Computed values

| Formula | Space group | Method | Result |
|---|---|---|---|
| CuMg4La5 | P4/mmm | r²SCAN | DOS at the Fermi level 0.92 per eV per atom |
| Sc2AgZn3 | Fmmm | r²SCAN | imaginary part of the dielectric constant due to interband transitions at 0.5 eV 61; imaginary part of the dielectric constant due to interband transitions at 0.75 eV 45; imaginary part of the dielectric constant due to interband transitions at 1 eV 26; imaginary part of the dielectric constant due to interband transitions at 1.25 eV 19; imaginary part of the dielectric constant due to interband transitions at 1.5 eV 20; imaginary part of the dielectric constant due to interband transitions at 2 eV 11 |
| Pd6Cu5Zn | Cmmm | r²SCAN | elastic modulus c11 283 GPa; elastic modulus c12 76.5 GPa; elastic modulus c13 157 GPa; elastic modulus c22 282 GPa; elastic modulus c23 157 GPa; elastic modulus c33 202 GPa |
| Ni7Mn3Ge2 | I4/mmm | r²SCAN | imaginary part of the dielectric constant due to interband transitions at 3 eV 13; imaginary part of the dielectric constant due to interband transitions at 5 eV 8.4 |
| U2La2O7 | Fd-3m | r2SCAN+U | electron density-of-states effective mass 0.40 m0; N_c at room temperature 6.4e+18 cm^-3; energy difference from the first conduction band to the next with the same spin 0.77 eV; absolute energy difference between the majority- and minority-spin conduction band edges 0.48 eV; hole effective mass 5.9 m0; hole DOS effective mass 3.1 m0 |
| PrSmBr5 | P21/m | r2SCAN+rVV10 | hole mass along the b-axis 3.7 m0; m_h* along [101] 14 m0 |
| Zn3CuRh | Cmcm | r²SCAN | imaginary part of the dielectric constant due to interband transitions at 0.5 eV 98; imaginary part of the dielectric constant due to interband transitions at 0.75 eV 75; imaginary part of the dielectric constant due to interband transitions at 1 eV 40; imaginary part of the dielectric constant due to interband transitions at 1.25 eV 19; imaginary part of the dielectric constant due to interband transitions at 1.5 eV 13; imaginary part of the dielectric constant due to interband transitions at 2 eV 11 |
| Mg3Ag4 | I4/mmm | r²SCAN | ω_p 7.84 eV; Fermi velocity v_F (rms) 12.5 ×10⁵ m/s; resistivity–mean free path product (ρλ) 10.3 ×10⁻¹⁶ Ω m²; lowest Drude plasma frequency 7.78 eV; highest plasma frequency ω_p in any direction 7.96 eV; ρλ along the most favorable axis 10.0 ×10⁻¹⁶ Ω m² |
| Zn2Ru4HfGe | P4/mmm | r²SCAN | bulk modulus B_0 212 GPa |
| PdTi2Zr | P4/mmm | r²SCAN | imaginary part of the dielectric constant due to interband transitions at 3 eV 14; imaginary part of the dielectric constant due to interband transitions at 5 eV 10 |
| C18H14N4S3 | C2/c | r2SCAN+rVV10 | electron density-of-states effective mass 8.3 m0; N_c at room temperature 6e+20 cm^-3; splitting between the lowest and second-lowest conduction bands 0.00 eV; hole effective mass 2.8 m0; hole DOS effective mass 4.9 m0; effective valence band density of states (300 K) 2.7e+20 cm^-3 |
| VFeTlS3 | P2_1/m | r²SCAN | hole mass along the b-axis 1.1 m0; hole band mass in a direction inclined at 3° to [100] 6.0 m0 |